Calculated properties

- InGaZnO4 in a low-density amorphous state at 5.24 g/cm³, O atom (neighbours Ga at 1.87 Å (which has 4 O), Zn at 1.96 Å (4 O), In at 2.04 Å (5 O)), undefected host, quenched structure no. 3: HSE06 ΔSCF on r2SCAN geometries (remark: not checked against measurements; a learned potential made the glass) O 1s chemical shift in binding energy, referenced to the average of all O sites in the defect-free film 0.00 eV
- amorphous mixed oxide of indium, gallium and zinc in the atomic proportions 4:2:3, O atom (neighbours Ga at 1.93 Å (which has 3 O), In at 2.07 Å (4 O), In at 2.09 Å (5 O), Zn at 2.21 Å (5 O); 2.95 Å from the defect) at an O vacancy holding one H (charge +1; as H on metal; the missing O was bonded to 1 In, 1 Ga and 1 Zn; nearest metals Ga at 1.9 Å, Zn at 2.3 Å, In at 2.6 Å, Zn at 3.0 Å and In at 3.5 Å): LAK ΔSCF on r2SCAN geometries (remark: not checked against measurements; a learned potential made the glass; without the cell's charged background, about 0.2 eV higher per unit of positive charge) O 1s chemical shift in binding energy, referenced to the average of all O sites in the defect-free film 0.48 eV